{"compound": "Ti6TaAl3", "space_group": "P21/m", "method": "DFT (r2SCAN)", "volume per atom [Å³ per atom]": 16.7}
{"compound": "B₂KO₆SrY", "space_group": "P2₁/m", "method": "DFT (r2SCAN)", "volume per atom [Å³ per atom]": 13.2}
{"compound": "AgAl₄Y₅", "space_group": "P4/mmm", "method": "DFT (r2SCAN)", "volume per atom [Å³ per atom]": 23.5}
{"compound": "CaNa₄P₂", "space_group": "R3̄m", "method": "DFT (r2SCAN)", "volume per atom [Å³ per atom]": 22.4}
{"compound": "C₈H₂₀Br₄N₂Pb", "space_group": "P2₁/c", "method": "r2SCAN+rVV10", "volume per atom [Å³ per atom]": 11.3}
{"compound": "AsCuNSr₂", "space_group": "P2₁/m", "method": "DFT (r2SCAN)", "volume per atom [Å³ per atom]": 21.9}
{"compound": "CCoGaLa₂", "space_group": "P4/mmm", "method": "DFT (r2SCAN)", "volume per atom [Å³ per atom]": 21.4}
{"compound": "Ti5In2Al", "space_group": "I4/mmm", "method": "DFT (r2SCAN)", "volume per atom [Å³ per atom]": 18.0}
{"compound": "AlGaMo₆", "space_group": "Pm3̄", "method": "DFT (r2SCAN)", "volume per atom [Å³ per atom]": 15.1}
{"compound": "Br₆CdNp", "space_group": "C2/m", "method": "r2SCAN+rVV10", "volume per atom [Å³ per atom]": 32.2}
{"compound": "Ru₂Sn₃Sr", "space_group": "Cmcm", "method": "DFT (r2SCAN)", "volume per atom [Å³ per atom]": 22.3}
{"compound": "CsLiCeO3", "space_group": "Cmcm", "method": "DFT (r2SCAN)", "volume per atom [Å³ per atom]": 17.6}